{"compound": "zinc blende Zn0.67Mg0.33O with Ga on 4.17% of the cation sites and compensating vacancies on 2.08% of the cation sites", "system": "stress-free, one quasi-random Zn29Mg16Ga2O48 cell", "method": "r²SCAN+rVV10", "mean atomic charge of Mg from Bader analysis [e]": 1.73, "mean atomic charge of Zn from Bader analysis [e]": 1.27, "mean atomic charge of Ga from Bader analysis [e]": 1.89, "mean atomic charge of O from Bader analysis [e]": -1.42}
{"compound": "HF-mediated In–P bond scission in the InP model cluster In(OH)2(H2O)-PH2 in water", "system": "4 additional explicit H₂O, etchant at 1 mol L⁻¹, path starting with binding of the new group at the metal center", "method": "PBE0-D3(BJ)/SMD//B3LYP-D4", "remark": "this method missed its lab check; the change with temperature is unreliable; the metal has fewer neighbors than in many solids, so may react far more easily than its film; the metal may hold too few waters; ωB97M-V's barriers on metals are below measured ones", "common logarithm of the transition-state theory (TST) rate per bond per second in 1 molar etchant at 80 °C": 1.6}
{"compound": "anatase (titanium dioxide)", "system": "Al at the Ti position (Al(Ti)), total spin moment of 2 μB in the +1 charge state and 1 μB in the 0 charge state", "method": "DD-r²SCAN", "remark": "the same atoms are lower as another defect; the host itself traps this carrier about as well", "E(1+/0) - E_VBM [eV]": 0.84, "E_CBM - E(1+/0) [eV]": 3.13}
{"compound": "hexagonal lanthanum oxide", "space_group": "P-3m1, no. 164", "system": "Ir at the La position (Ir(La))", "method": "r²SCAN with HSE06 band edges", "remark": "the carriers may be the host's own; a charge may not be stable; a further charge may be stable", "highest stable charge state [e]": 4}
{"compound": "monoclinic HfO2", "space_group": "P21/c", "system": "Si on Hf's site next to Si on Hf's site, net spin 1 μB at charge -1 and 0 μB at charge -2", "method": "DFT-r2SCAN", "remark": "one charge is never the lowest (negative U); the host also self-traps holes; such barriers missed their lab check, and real ones can be far lower", "hole capture barrier Eb (classical, CCD, initial charge state q = -2) [eV]": 1.78, "non-radiative hole-capture barrier by Marcus theory, starting from charge state -2 [eV]": 2.01}
{"compound": "zirconium silicate (ZrSiO4)", "space_group": "I41/amd, no. 141", "system": "vacancy–H complex (Vac(O)–H(i)), charge 0, spin 1/2, about Cs symmetry, nucleus: Zr with 7 O at 2.09 to 2.30 Å and 1 H at 2.36 Å, 3.76 Å from the atom with the most spin", "method": "PBEsol on HSE06 geometries", "remark": "this charge is never the stable one", "net spin within the atom's Voronoi cell [electrons]": 0.174}
{"compound": "the gas-phase silylation SiF4 + SiH2Cl2 → SiHCl2SiF3 + HF", "method": "ωB97M-V//ωB97X-D3(BJ)", "κ_Eckart (highest TS, 100 °C)": 2.6, "κ_Eckart (highest TS, 200 °C)": 1.7, "κ_Eckart (highest TS, 300 °C)": 1.4, "κ_Eckart (highest TS, 400 °C)": 1.3}
{"compound": "wurtzite Al0.67Sc0.33N with Hf on 8.33% of the cation sites and C on 8.33% of the anion sites", "system": "stress-free, one quasi-random Al28Sc16Hf4C4N44 cell, uniform polarization reversal through the layered hexagonal structure", "method": "DFT-r2SCAN", "remark": "the same calculation in r2SCAN+rVV10 missed its lab check; real films switch at far lower fields", "Ec (intrinsic, max. path slope, forward) [MV/cm]": 10.7, "intrinsic Ec from the steepest slope of the path (backward) [MV/cm]": 9.2}
{"compound": "Au segregant at the Σ3 (111)[1-10] STGB in bcc Mo", "system": "most favorable segregation site, 1 solute per 0.69 nm²", "method": "DFT-r2SCAN", "r_min(Au–Mo) measured from the solute [Å]": 2.83, "Bader charge of the Au solute [e]": -1.07, "Voronoi atomic volume of segregated Au [Å3]": 18.6}
{"compound": "MgZnO2 (Pmc21) with Nb on 12.5% of the Mg sites (2.6×10²¹ cm⁻³)", "system": "ordered alloy, periodic array of neutral dopants, at the undoped r2SCAN lattice, no spin-orbit coupling", "method": "HSE06 on r²SCAN geometries", "remark": "not checked against measurements", "calculated undoped band-gap energy Eg0 [eV]": 3.845}
{"compound": "carbon (C)", "space_group": "Fd-3m, no. 227", "system": "S–S complex (S(C)–S(C)), charge -1, spin 1/2, about Cs symmetry, nucleus: S with 6 C at 1.66 to 2.10 Å and 1 S at 2.35 Å, part of the defect and with the most spin", "method": "PBEsol on HSE06 geometries", "remark": "the isotropic part lacks core polarization", "isotropic ³³S hyperfine constant [MHz]": 231, "³³S axial hyperfine coupling constant b (where A∥ = a + 2b) [MHz]": 22.0}
{"compound": "Pt adatom on Ag(100)", "method": "transition-state theory on RPBE with r²SCAN+rVV10's prefactor", "remark": "the same calculation in r2SCAN+rVV10 missed its lab check on barriers", "hop frequency per pathway in the easiest direction at 25 °C [s⁻¹]": 0.00012, "hop frequency per pathway in the easiest direction at 100 °C [s⁻¹]": 0.22, "hop frequency per pathway in the easiest direction at 250 °C [s⁻¹]": 1200, "hop frequency per pathway in the easiest direction at 400 °C [s⁻¹]": 140000}
{"compound": "thermal Ni2Al3 ALD on Al-terminated Ni2Al3(10-11) with the amidinate precursor Ni(Me-amd)2 pulsed before the co-reactant Al(CH3)3", "system": "doses: 10 Pa for 2 s then 100 Pa for 10 s, with 5 s purges, Me-amd: N,N'-dimethylacetamidinate", "method": "a mean-field microkinetic model on optB88-vdW//rev-vdW-DF2 (worse than guessing on published processes)", "remark": "this model missed its lab check; growth from the precursor alone may be false; the precursor already loosens a ligand as it lands; the model has no sink for the precursor's carbon, so any that stays limits growth; saturation is unsure, as dense layers rebuild the surface; the cycles deposit an excess of the co-reactant's metal, with solid C favoured; the co-reactant alone keeps depositing its own metal", "net Al GPC at 400 °C [atoms/nm²]": 2.6, "net Ni GPC at 400 °C [atoms/nm²]": 0.00}
{"compound": "Si0.5Ge0.5(100)-(2 × 1) with singly H-capped dimer atoms and 6.5 × 10¹⁴ cm⁻² of added O", "system": "recoil ejection of O from the surface, outward normal impulse on the oxygen atom, bound to the surface via 2 silicon neighbors and recessed 1.21 Å from the highest atom, recoil energy 12.02 eV, one trajectory in a 1.22 nm² cell at 0 K", "method": "r²SCAN molecular dynamics", "increase in potential energy at t = 4.59 fs [eV]": 1.86, "increase in potential energy at t = 9.86 fs [eV]": 4.83, "increase in potential energy at t = 15.27 fs [eV]": 6.86, "increase in potential energy at t = 23.46 fs [eV]": 8.39, "increase in potential energy at t = 34.49 fs [eV]": 8.92, "increase in potential energy at t = 50.24 fs [eV]": 9.77}
{"compound": "ZnSe (F-43m) with As on 3.12% of the Se sites (6.9×10²⁰ cm⁻³)", "system": "periodic array of neutral dopants, at the undoped r2SCAN lattice, no spin-orbit coupling", "method": "LAK on r²SCAN geometries", "remark": "the same calculation in HSE06 missed its lab check", "calculated ΔEg on doping (host-like band edges) [eV]": -0.128}
{"compound": "reaction Ru(hfac)2(CO)2* → Ru(hfac)(CO)2* + hfac* on Ru(0001) precovered with 5.0 H per nm²", "system": "1.59 nm² cell, hfac: hexafluoroacetylacetonate", "method": "harmonic transition-state theory on optB88-vdW//rev-vdW-DF2", "remark": "the same calculation in rev-vdW-DF2 missed its lab check on clean surfaces' barriers; the search may have missed a lower arrangement of the layer; DFT didn't follow the whole path; may be too fast, as any rise to the separated fragments isn't counted", "base-10 logarithm of the forward reaction rate constant in s⁻¹ at 200 °C": 6.3, "base-10 logarithm of the forward reaction rate constant in s⁻¹ at 300 °C": 7.7, "base-10 logarithm of the forward reaction rate constant in s⁻¹ at 400 °C": 8.7}